Formula, Case, Functional, Remark, Lattice constant a [Å], Lattice constant c [Å]
wurtzite Zn0.67Mg0.33O with Be on 4.17% of the cation sites, "stress-free, one quasi-random Zn30Mg16Be2O48 cell", PBEsol, not checked against measurements, 3.221, 5.143